With r²SCAN+rVV10, we obtain for LiTlSe2 (space group I-4m2) a density of 6.17 g/cm³, an energy above competing phases of 108 meV/atom and a cohesive energy of 2.95 eV/atom. With r2SCAN, we obtain for AlGaRu (space group P4/nmm, no. 129) a density of 7.91 g/cm³, an energy above competing phases of 45 meV/atom, a cohesive energy of 4.80 eV/atom and a states at Fermi level of 0.07 per eV per atom. With LDA, we obtain for ZrUCs<sub>2</sub>O<sub>6</sub> (space group Fm-3m, no. 225) a density of 7.58 g/cm³. Calculations on Be<sub>2</sub>BaS<sub>3</sub> (space group Cmcm, no. 63) with r2SCAN yield a density of 3.46 g/cm³ and a cohesive energy of 4.69 eV/atom.